Computed values

## O_ads on Pt(111) covered with one monolayer of Rh (strain = -1.3%)
r2SCAN (VASP, four layers) results
E_ads(O) at 1/4 ML: -2.67 eV
work function change at 1/4 ML: 0.38 eV

## oxygen on a +2% strained iridium (111) surface with a layer of ruthenium just beneath the top atomic layer
r2SCAN (VASP, free layers: 2, k points: 12, layers: 4, spin orbit: True) results
E_ads(O) at 1/4 ML: -1.73 eV
ν_⊥(O) at 1/4 ML: 483 cm-1

## oxygen on a -1% strained rhenium (0001) surface with a layer of rhodium just beneath the top atomic layer
r2SCAN (our DFT code, cutoff ev: 600, free layers: 2, k points: 12, layers: 4) results
E_ads(O) at 1/4 ML: -3.74 eV
ν_⊥(O) at 1/4 ML: 533 cm-1

## O on Pt(111) under +5% strain
BEEF-vdW (VASP, free layers: 3, k points: 12, layers: 6) results
E_ads(O) at 1/4 ML: -1.32 eV
work function change at 1/4 ML: 0.20 eV

## oxygen on a monolayer of Al on Al on Ag(111) at -4% strain
the mean of r2SCAN and BEEF-vdW results
E_ads(O) at 1/4 ML: -4.64 eV
work function change at 1/4 ML: 0.10 eV
energy of surface–subsurface layer interchange in the presence of chemisorbed O: 0.00 eV/atom

## O on Ir(111) under +6.5% strain
HSE06 (our DFT code, free layers: 2, layers: 4) results
E_ads(O) at 1/4 ML: -2.57 eV
work function change at 1/4 ML: 0.27 eV

## oxygen on Co_ML/Rh(111)
the mean of r2SCAN and BEEF-vdW results
E_ads(O) at 1/4 ML: -2.75 eV
ν_⊥(O) at 1/4 ML: 437 cm-1
energy of surface–subsurface layer interchange in the presence of chemisorbed O: 0.31 eV/atom

## oxygen adlayer on Ti(0001) with the second metal layer replaced by Cr
the mean of r2SCAN and BEEF-vdW results
remark: a layer is far from its own lattice; unreliable for Cr and the heavier lanthanides
E_ads(O) at 1/4 ML: -5.89 eV
energy of surface–subsurface layer interchange in the presence of chemisorbed O: 0.62 eV/atom

## O on Os(0001) under -2% strain
the mean of r2SCAN and BEEF-vdW results
E_ads(O) at 1/4 ML: -2.40 eV
adsorption energy E_ads of the O added between 1/4 and 1/2 ML: -1.99 eV
work function change at 1/4 ML: 0.05 eV
ν_⊥(O) at 1/4 ML: 527 cm-1
energy of surface–subsurface layer interchange in the presence of chemisorbed O: 0.00 eV/atom

## oxygen on a +1% strained iridium (111) surface with a layer of rhodium just beneath the top atomic layer
the mean of r2SCAN and BEEF-vdW results
E_ads(O) at 1/4 ML: -1.76 eV
work function change at 1/4 ML: 0.15 eV
energy of surface–subsurface layer interchange in the presence of chemisorbed O: -0.18 eV/atom

## O on Al(111) under +7.5% strain
RPA (VASP, free layers: 3, k points: 12, layers: 6) results
E_ads(O) at 1/4 ML: -4.43 eV
adsorption energy E_ads of the O added between 1/4 and 1/2 ML: -4.96 eV

## O_ads on Ir(111) covered with one monolayer of Al (strain = +4%)
r2SCAN (VASP, free layers: 2, k points: 12, layers: 4, spin orbit: False) results
E_ads(O) at 1/4 ML: -5.15 eV
ν_⊥(O) at 1/4 ML: 481 cm-1